Calculated properties

DFT (PBE) predicts that Pb_In in 2H-silver indium oxide (P63/mmc) (on 1 of 8 sublattice sites) has a lattice constant a of 3.367 Å, a lattice constant c of 12.79 Å, a mean distance from the doped site to its 6 nearest neighbours of 2.294 Å and a change in volume per atom of 2.156 %.
PBE+D3(BJ) predicts that V_Pt⁰ in 1T-platinum(IV) selenide (-2% biaxial strain in the (0001) plane, 27-atom supercell) has a density of states within about 0.4 eV of the Fermi level of 0.294 states/eV per atom.
DFT (LDA) predicts that the (100) surface of Ga3AsSb2 (I-4m2) (8.5 Å film) (remark: doubtful: it includes the strain energy of another functional's geometry) has a surface energy of 0.67 J/m².
PBEsol+D3(BJ) predicts that the (100) surface of AgAuTe (Cmcm) (6.6 Å film) has an ionization potential of 4.85 eV.
DFT (r2SCAN) predicts that an ultrathin sheet of PbSiCS (R3m) (1 ML) has a calculated smallest direct gap of 0.800 eV.
DFT (PBE) gives a (110) surface slab of CoPt (approx. thickness 11 Å, Al instead of the outermost Pt) a work function of 4.33 eV.
PET-OMat-S (machine-learned potential) gives V_Sn⁰ (next to 1 C) in Sn3CGe2 (P3m1) (pure-element reservoirs, 24-atom supercell) a formation energy of 2.06 eV.
rVV10 gives Se substituting for Te (next to 3 W) in WMoTe4 (P-6m2) (1 in 16) a calculated widest gap near the Fermi level of 0.721 eV and a calculated gap between filled and empty levels of 0.721 eV.
DFT (LDA) predicts that C16 Al2Cu has a density of states within about 0.4 eV of the Fermi level of 0.339 states/eV per atom.
DFT (PBEsol) gives Se_S in a sheet of GaS (gallium monosulfide) (on 1 of 18 sublattice sites) a lattice constant a of 3.604 Å, a height between the outermost atoms of 4.803 Å, a mean distance from the doped site to its 3 nearest neighbours of 2.452 Å and a change in area per atom of 0.510 %.
DFT (PBEsol) gives the (100) surface of HfTiGe2Si2 (C2) (8.7 Å film) a mean distance to the nearest neighbour of 2.577 Å, a distance between the film's outermost nuclei of 6.655 Å and a shortest distance between two atoms of 2.541 Å.
HSE06@PBE gives an ultrathin sheet of ZnGeCl6 (C2) (N = 2 layers) a calculated smallest direct gap of 3.972 eV.